Simulation summary

a neutral Mn atom interacting with a neutral Pb atom in vacuum (most stable electronic state found, E = 0 for the dissociated atoms) was studied in scalar-relativistic Hartree-Fock (remark: not checked against measurements), where its pair interaction energy at an interatomic distance of 0.8 Å equals 479.0 eV and its pair interaction energy at an interatomic distance of 0.9 Å equals 303.2 eV.

an isolated pair of neutral V and Cd atoms (lowest electronic state found, relative to the separate atoms) was studied in scalar-relativistic MP2 (remark: not checked against measurements), where its pair interaction energy at an interatomic distance of 1.3 Å equals 40.81 eV, its pair interaction energy at an interatomic distance of 1.4 Å equals 27.85 eV, its pair interaction energy at an interatomic distance of 1.5 Å equals 18.96 eV, its pair interaction energy at an interatomic distance of 1.6 Å equals 12.96 eV, its pair interaction energy at an interatomic distance of 1.8 Å equals 6.034 eV and its pair interaction energy at an interatomic distance of 2 Å equals 2.581 eV.

a neutral Ba atom interacting with a neutral Lu atom in vacuum (most stable electronic state found, E = 0 for the dissociated atoms) was studied in scalar-relativistic CCSD(T) (remark: not checked against measurements), where its pair interaction energy at an interatomic distance of 1.2 Å equals 134.5 eV, its pair interaction energy at an interatomic distance of 1.3 Å equals 91.77 eV, its pair interaction energy at an interatomic distance of 1.4 Å equals 62.96 eV, its pair interaction energy at an interatomic distance of 1.5 Å equals 43.66 eV, its pair interaction energy at an interatomic distance of 1.6 Å equals 30.61 eV and its pair interaction energy at an interatomic distance of 1.8 Å equals 15.13 eV.

a neutral B atom interacting with a neutral Sr atom in vacuum (most stable electronic state found, E = 0 for the dissociated atoms) was studied in scalar-relativistic CCSD(T) (remark: not checked against measurements), where its pair interaction energy at an interatomic distance of 0.125 Å equals 8975.1 eV, its pair interaction energy at an interatomic distance of 0.15 Å equals 6476.9 eV, its pair interaction energy at an interatomic distance of 0.2 Å equals 3746.7 eV, its pair interaction energy at an interatomic distance of 0.25 Å equals 2419.9 eV, its pair interaction energy at an interatomic distance of 0.3 Å equals 1667.3 eV and its pair interaction energy at an interatomic distance of 0.35 Å equals 1165.7 eV.

a neutral Mn atom interacting with a neutral Cd atom in vacuum (most stable electronic state found, E = 0 for the dissociated atoms) was studied in scalar-relativistic r²SCAN (remark: not checked against measurements), where its pair interaction energy at an interatomic distance of 2.2 Å equals 1.238 eV, its pair interaction energy at an interatomic distance of 2.4 Å equals 0.555 eV, its pair interaction energy at an interatomic distance of 2.6 Å equals 0.153 eV, its pair interaction energy at an interatomic distance of 2.8 Å equals -0.039 eV and its pair interaction energy at an interatomic distance of 3 Å equals -0.121 eV.

a neutral Kr atom interacting with a neutral Ir atom in vacuum (most stable electronic state found, E = 0 for the dissociated atoms) was studied in scalar-relativistic MP2 (remark: not checked against measurements), where its pair interaction energy at an interatomic distance of 0.5 Å equals 3257.8 eV, its pair interaction energy at an interatomic distance of 0.6 Å equals 1714.5 eV, its pair interaction energy at an interatomic distance of 0.7 Å equals 979.1 eV, its pair interaction energy at an interatomic distance of 0.8 Å equals 590.9 eV, its pair interaction energy at an interatomic distance of 0.9 Å equals 364.6 eV and its pair interaction energy at an interatomic distance of 1 Å equals 227.4 eV.

Within scalar-relativistic r²SCAN, the Fe–Fe pair (neutral atoms, isolated) (most stable electronic state found, E = 0 for the dissociated atoms) (remark: not checked against measurements) is found to have a pair interaction energy at an interatomic distance of 2 Å of -1.598 eV.

Within scalar-relativistic PBE0, a neutral Co atom interacting with a neutral Y atom in vacuum (most stable electronic state found, E = 0 for the dissociated atoms) (remark: not checked against measurements) is found to have a pair interaction energy at an interatomic distance of 1.2 Å of 33.26 eV, a pair interaction energy at an interatomic distance of 1.3 Å of 18.45 eV, a pair interaction energy at an interatomic distance of 1.4 Å of 9.489 eV, a pair interaction energy at an interatomic distance of 1.5 Å of 4.235 eV, a pair interaction energy at an interatomic distance of 1.6 Å of 1.288 eV and a pair interaction energy at an interatomic distance of 1.8 Å of -0.961 eV.

an isolated pair of neutral Y and Pd atoms (lowest electronic state found, relative to the separate atoms) was studied in scalar-relativistic r²SCAN (remark: not checked against measurements), where its pair interaction energy at an interatomic distance of 0.7 Å equals 884.7 eV, its pair interaction energy at an interatomic distance of 0.8 Å equals 530.7 eV, its pair interaction energy at an interatomic distance of 0.9 Å equals 315.4 eV, its pair interaction energy at an interatomic distance of 1 Å equals 189.7 eV, its pair interaction energy at an interatomic distance of 1.1 Å equals 115.9 eV and its pair interaction energy at an interatomic distance of 1.2 Å equals 71.26 eV.

Within scalar-relativistic MP2, a neutral Pb atom interacting with a neutral Bi atom in vacuum (most stable electronic state found, E = 0 for the dissociated atoms) (remark: not checked against measurements; lacks spin-orbit coupling, which matters here) is found to have a pair interaction energy at an interatomic distance of 1.2 Å of 187.7 eV, a pair interaction energy at an interatomic distance of 1.3 Å of 121.6 eV, a pair interaction energy at an interatomic distance of 1.4 Å of 79.19 eV, a pair interaction energy at an interatomic distance of 1.5 Å of 51.62 eV, a pair interaction energy at an interatomic distance of 1.6 Å of 33.49 eV and a pair interaction energy at an interatomic distance of 1.8 Å of 13.36 eV.

Within scalar-relativistic Hartree-Fock, a neutral Sr atom interacting with a neutral Pd atom in vacuum (most stable electronic state found, E = 0 for the dissociated atoms) (remark: not checked against measurements) is found to have a pair interaction energy at an interatomic distance of 0.3 Å of 10462.7 eV, a pair interaction energy at an interatomic distance of 0.35 Å of 7112.6 eV, a pair interaction energy at an interatomic distance of 0.4 Å of 5053.5 eV, a pair interaction energy at an interatomic distance of 0.45 Å of 3546.6 eV, a pair interaction energy at an interatomic distance of 0.5 Å of 2557.6 eV and a pair interaction energy at an interatomic distance of 0.6 Å of 1445.3 eV.

Within scalar-relativistic Hartree-Fock, a neutral As atom interacting with a neutral La atom in vacuum (most stable electronic state found, E = 0 for the dissociated atoms) (remark: not checked against measurements) is found to have a pair interaction energy at an interatomic distance of 0.3 Å of 10829.3 eV, a pair interaction energy at an interatomic distance of 0.35 Å of 7359.1 eV, a pair interaction energy at an interatomic distance of 0.4 Å of 5063.4 eV, a pair interaction energy at an interatomic distance of 0.45 Å of 3568.7 eV, a pair interaction energy at an interatomic distance of 0.5 Å of 2605.4 eV and a pair interaction energy at an interatomic distance of 0.6 Å of 1487.6 eV.

an isolated pair of neutral Sc and Ga atoms (lowest electronic state found, relative to the separate atoms) was studied in scalar-relativistic ωB97M-V (remark: not checked against measurements), where its pair interaction energy at an interatomic distance of 0.2 Å equals 11859.7 eV, its pair interaction energy at an interatomic distance of 0.25 Å equals 7215.8 eV, its pair interaction energy at an interatomic distance of 0.3 Å equals 4661.4 eV, its pair interaction energy at an interatomic distance of 0.35 Å equals 3183.6 eV, its pair interaction energy at an interatomic distance of 0.4 Å equals 2276.3 eV and its pair interaction energy at an interatomic distance of 0.45 Å equals 1645.0 eV.

a neutral Zr atom interacting with a neutral La atom in vacuum (most stable electronic state found, E = 0 for the dissociated atoms) was studied in scalar-relativistic Hartree-Fock (remark: not checked against measurements), where its pair interaction energy at an interatomic distance of 0.35 Å equals 8578.8 eV, its pair interaction energy at an interatomic distance of 0.4 Å equals 5897.1 eV, its pair interaction energy at an interatomic distance of 0.45 Å equals 4239.9 eV, its pair interaction energy at an interatomic distance of 0.5 Å equals 3146.4 eV, its pair interaction energy at an interatomic distance of 0.6 Å equals 1804.7 eV and its pair interaction energy at an interatomic distance of 0.7 Å equals 1051.4 eV.

a neutral Fe atom interacting with a neutral As atom in vacuum (most stable electronic state found, E = 0 for the dissociated atoms) was studied in scalar-relativistic MP2 (remark: not checked against measurements), where its pair interaction energy at an interatomic distance of 0.4 Å equals 2707.0 eV, its pair interaction energy at an interatomic distance of 0.45 Å equals 1878.4 eV, its pair interaction energy at an interatomic distance of 0.5 Å equals 1347.3 eV, its pair interaction energy at an interatomic distance of 0.6 Å equals 756.8 eV, its pair interaction energy at an interatomic distance of 0.7 Å equals 452.5 eV and its pair interaction energy at an interatomic distance of 0.8 Å equals 274.4 eV.

Within scalar-relativistic r²SCAN, an isolated pair of neutral Na and Tl atoms (lowest electronic state found, relative to the separate atoms) (remark: not checked against measurements; lacks spin-orbit coupling, which matters here) is found to have a pair interaction energy at an interatomic distance of 0.9 Å of 181.4 eV, a pair interaction energy at an interatomic distance of 1 Å of 118.2 eV, a pair interaction energy at an interatomic distance of 1.1 Å of 76.52 eV, a pair interaction energy at an interatomic distance of 1.2 Å of 49.96 eV, a pair interaction energy at an interatomic distance of 1.3 Å of 33.08 eV and a pair interaction energy at an interatomic distance of 1.4 Å of 22.25 eV.

a neutral Zn atom interacting with a neutral Re atom in vacuum (most stable electronic state found, E = 0 for the dissociated atoms) was studied in scalar-relativistic PBE0 (remark: not checked against measurements), where its pair interaction energy at an interatomic distance of 0.35 Å equals 7870.2 eV, its pair interaction energy at an interatomic distance of 0.4 Å equals 5316.8 eV, its pair interaction energy at an interatomic distance of 0.45 Å equals 3724.1 eV, its pair interaction energy at an interatomic distance of 0.5 Å equals 2675.9 eV, its pair interaction energy at an interatomic distance of 0.6 Å equals 1420.9 eV and its pair interaction energy at an interatomic distance of 0.7 Å equals 771.4 eV.

Within scalar-relativistic ωB97M-V, an isolated pair of neutral He and Br atoms (lowest electronic state found, relative to the separate atoms) (remark: not checked against measurements) is found to have a pair interaction energy at an interatomic distance of 2.2 Å of 0.234 eV, a pair interaction energy at an interatomic distance of 2.4 Å of 0.100 eV, a pair interaction energy at an interatomic distance of 2.6 Å of 0.039 eV and a pair interaction energy at an interatomic distance of 2.8 Å of 0.012 eV.

a neutral Ta atom interacting with a neutral Ir atom in vacuum (most stable electronic state found, E = 0 for the dissociated atoms) was studied in scalar-relativistic ωB97M-V (remark: not checked against measurements), where its pair interaction energy at an interatomic distance of 0.45 Å equals 7419.1 eV, its pair interaction energy at an interatomic distance of 0.5 Å equals 5215.9 eV, its pair interaction energy at an interatomic distance of 0.6 Å equals 2630.9 eV, its pair interaction energy at an interatomic distance of 0.7 Å equals 1426.1 eV, its pair interaction energy at an interatomic distance of 0.8 Å equals 807.4 eV and its pair interaction energy at an interatomic distance of 0.9 Å equals 468.7 eV.

Within scalar-relativistic CCSD(T), a neutral P atom interacting with a neutral Sn atom in vacuum (most stable electronic state found, E = 0 for the dissociated atoms) (remark: not checked against measurements) is found to have a pair interaction energy at an interatomic distance of 1.2 Å of 51.02 eV, a pair interaction energy at an interatomic distance of 1.3 Å of 33.76 eV, a pair interaction energy at an interatomic distance of 1.4 Å of 21.84 eV, a pair interaction energy at an interatomic distance of 1.5 Å of 13.49 eV, a pair interaction energy at an interatomic distance of 1.6 Å of 7.662 eV and a pair interaction energy at an interatomic distance of 1.8 Å of 1.017 eV.

a neutral K atom interacting with a neutral Ge atom in vacuum (most stable electronic state found, E = 0 for the dissociated atoms) was studied in scalar-relativistic LDA (remark: not checked against measurements), where its pair interaction energy at an interatomic distance of 0.5 Å equals 1148.4 eV, its pair interaction energy at an interatomic distance of 0.6 Å equals 620.5 eV, its pair interaction energy at an interatomic distance of 0.7 Å equals 366.1 eV, its pair interaction energy at an interatomic distance of 0.8 Å equals 232.3 eV, its pair interaction energy at an interatomic distance of 0.9 Å equals 153.3 eV and its pair interaction energy at an interatomic distance of 1 Å equals 102.1 eV.

Within scalar-relativistic CCSD(T), a neutral Ni atom interacting with a neutral W atom in vacuum (most stable electronic state found, E = 0 for the dissociated atoms) (remark: not checked against measurements) is found to have a pair interaction energy at an interatomic distance of 0.35 Å of 7394.2 eV and a pair interaction energy at an interatomic distance of 0.8 Å of 396.5 eV.

a neutral Cu atom interacting with a neutral Se atom in vacuum (most stable electronic state found, E = 0 for the dissociated atoms) was studied in scalar-relativistic ωB97M-V (remark: not checked against measurements), where its pair interaction energy at an interatomic distance of 0.6 Å equals 865.2 eV, its pair interaction energy at an interatomic distance of 0.7 Å equals 503.6 eV, its pair interaction energy at an interatomic distance of 0.8 Å equals 291.6 eV, its pair interaction energy at an interatomic distance of 0.9 Å equals 167.1 eV, its pair interaction energy at an interatomic distance of 1 Å equals 98.64 eV and its pair interaction energy at an interatomic distance of 1.1 Å equals 59.83 eV.

Within scalar-relativistic CCSD(T), an isolated pair of neutral Ti and Cs atoms (lowest electronic state found, relative to the separate atoms) (remark: not checked against measurements; less sure, as one determinant describes the pair poorly) is found to have a pair interaction energy at an interatomic distance of 2.4 Å of 1.149 eV and a pair interaction energy at an interatomic distance of 2.6 Å of 0.582 eV.

a neutral I atom interacting with a neutral Re atom in vacuum (most stable electronic state found, E = 0 for the dissociated atoms) was studied in scalar-relativistic CCSD(T) (remark: not checked against measurements; lacks spin-orbit coupling, which matters here), where its pair interaction energy at an interatomic distance of 2 Å equals 2.545 eV and its pair interaction energy at an interatomic distance of 2.2 Å equals -0.557 eV.

a neutral He atom interacting with a neutral Sb atom in vacuum (most stable electronic state found, E = 0 for the dissociated atoms) was studied in scalar-relativistic r²SCAN (remark: not checked against measurements), where its pair interaction energy at an interatomic distance of 0.35 Å equals 615.6 eV, its pair interaction energy at an interatomic distance of 0.4 Å equals 437.4 eV, its pair interaction energy at an interatomic distance of 0.45 Å equals 320.3 eV, its pair interaction energy at an interatomic distance of 0.5 Å equals 241.3 eV, its pair interaction energy at an interatomic distance of 0.6 Å equals 145.7 eV and its pair interaction energy at an interatomic distance of 0.7 Å equals 91.74 eV.

a neutral Ti atom interacting with a neutral Ni atom in vacuum (most stable electronic state found, E = 0 for the dissociated atoms) was studied in scalar-relativistic Hartree-Fock (remark: not checked against measurements), where its pair interaction energy at an interatomic distance of 1.1 Å equals 42.69 eV, its pair interaction energy at an interatomic distance of 1.2 Å equals 27.64 eV, its pair interaction energy at an interatomic distance of 1.3 Å equals 18.83 eV, its pair interaction energy at an interatomic distance of 1.4 Å equals 13.70 eV, its pair interaction energy at an interatomic distance of 1.5 Å equals 10.53 eV and its pair interaction energy at an interatomic distance of 1.6 Å equals 8.138 eV.

Within scalar-relativistic LDA, a neutral C atom interacting with a neutral Cr atom in vacuum (most stable electronic state found, E = 0 for the dissociated atoms) (remark: not checked against measurements) is found to have a pair interaction energy at an interatomic distance of 0.1 Å of 10402.5 eV, a pair interaction energy at an interatomic distance of 0.125 Å of 7275.9 eV, a pair interaction energy at an interatomic distance of 0.15 Å of 5332.3 eV, a pair interaction energy at an interatomic distance of 0.2 Å of 3091.8 eV, a pair interaction energy at an interatomic distance of 0.25 Å of 1915.0 eV and a pair interaction energy at an interatomic distance of 0.3 Å of 1254.5 eV.

Within scalar-relativistic CCSD(T), an isolated pair of neutral Be and Xe atoms (lowest electronic state found, relative to the separate atoms) (remark: not checked against measurements) is found to have a pair interaction energy at an interatomic distance of 0.4 Å of 897.0 eV, a pair interaction energy at an interatomic distance of 0.45 Å of 672.6 eV, a pair interaction energy at an interatomic distance of 0.6 Å of 308.0 eV, a pair interaction energy at an interatomic distance of 0.7 Å of 192.0 eV, a pair interaction energy at an interatomic distance of 0.8 Å of 125.6 eV and a pair interaction energy at an interatomic distance of 0.9 Å of 86.05 eV.

Within scalar-relativistic PBE0, a neutral Pd atom interacting with a neutral Tl atom in vacuum (most stable electronic state found, E = 0 for the dissociated atoms) (remark: not checked against measurements) is found to have a pair interaction energy at an interatomic distance of 0.9 Å of 484.1 eV and a pair interaction energy at an interatomic distance of 1 Å of 307.7 eV.

Within scalar-relativistic PBE0, a neutral O atom interacting with a neutral F atom in vacuum (most stable electronic state found, E = 0 for the dissociated atoms) (remark: not checked against measurements) is found to have a pair interaction energy at an interatomic distance of 0.07 Å of 9409.9 eV, a pair interaction energy at an interatomic distance of 0.1 Å of 5602.9 eV, a pair interaction energy at an interatomic distance of 0.125 Å of 3926.4 eV, a pair interaction energy at an interatomic distance of 0.15 Å of 2879.4 eV, a pair interaction energy at an interatomic distance of 0.2 Å of 1714.8 eV and a pair interaction energy at an interatomic distance of 0.25 Å of 1125.9 eV.

an isolated pair of neutral Fe and Cu atoms (lowest electronic state found, relative to the separate atoms) was studied in scalar-relativistic r²SCAN (remark: not checked against measurements), where its pair interaction energy at an interatomic distance of 2 Å equals -1.371 eV.